DFT results

VTaGe4 [Pmc21], +2% uniaxial strain along [001] by rSCAN → near-Fermi-level density of states (DOS, window half-width ≈ 0.4 eV) 0.534 states/eV per atom
NbW3O8 [C222] by DFT-PBEsol → near-Fermi-level density of states (DOS, window half-width ≈ 0.4 eV) 0.261 states/eV per atom
Mn3Co6In2Sb [P-3m1] by DFT-PBE (remark: doubtful) → near-Fermi-level density of states (DOS, window half-width ≈ 0.4 eV) 0.561 states/eV per atom
hexagonal Ti5Si3 by DFT-PBEsol (remark: doubtful: the average over energy may be far from the value at the Fermi level itself, and can even change the other way) → near-Fermi-level density of states (DOS, window half-width ≈ 0.4 eV) 0.692 states/eV per atom
ThP2C [R-3m], on the lattice of ThB2C by vdW-DF-cx → near-Fermi-level density of states (DOS, window half-width ≈ 0.4 eV) 0.394 states/eV per atom
LiZr4N4Cl4 [R-3m], -1.5% biaxial strain in the (0001) plane by PBE+D3(BJ) (remark: doubtful) → near-Fermi-level density of states (DOS, window half-width ≈ 0.4 eV) 0.163 states/eV per atom
HfTi5N6 [P2/m], -1.2% biaxial strain in the (001) plane by DFT (LDA) → near-Fermi-level density of states (DOS, window half-width ≈ 0.4 eV) 0.384 states/eV per atom
CSi11 [P3m1] by GFN1-xTB (tight binding) → near-Fermi-level density of states (DOS, window half-width ≈ 0.4 eV) 0.091 states/eV per atom
pyrite-type NiS2, +1% biaxial strain in the (001) plane by DFT (LDA) → near-Fermi-level density of states (DOS, window half-width ≈ 0.4 eV) 0.687 states/eV per atom, energy relative to the unstrained structure 1.711 meV/atom, average in-plane stress (tensile positive) 1.997 GPa
TiRuO4 [P-421m], +0.5% biaxial strain in the (100) plane by DFT-PBEsol → near-Fermi-level density of states (DOS, window half-width ≈ 0.4 eV) 0.499 states/eV per atom, energy relative to the unstrained structure 0.343 meV/atom, average in-plane stress (tensile positive) 1.135 GPa
Sn3ZrPtS7 [I4mm] by DFT-PBEsol → near-Fermi-level density of states (DOS, window half-width ≈ 0.4 eV) 0.230 states/eV per atom
Ta2W3Ge2Si8 [Fmm2], +1% biaxial strain in the (001) plane by r2SCAN+SOC → near-Fermi-level density of states (DOS, window half-width ≈ 0.4 eV) 0.238 states/eV per atom
Sn2Si4C5Ge [Cm], +4.5% shear strain between [010] and [100] by rev-vdW-DF2 → near-Fermi-level density of states (DOS, window half-width ≈ 0.4 eV) 0.111 states/eV per atom, energy relative to the unstrained structure 7.659 meV/atom, τ_shear 3.897 GPa
Sc2TeSe [P3m1] by rev-vdW-DF2 → near-Fermi-level density of states (DOS, window half-width ≈ 0.4 eV) 0.570 states/eV per atom
WSe3 [P6/mmm] by DFT-PBE → near-Fermi-level density of states (DOS, window half-width ≈ 0.4 eV) 0.732 states/eV per atom
Si5C7 [Amm2], at 2 GPa by DFT (LDA) (remark: doubtful) → near-Fermi-level density of states (DOS, window half-width ≈ 0.4 eV) 0.185 states/eV per atom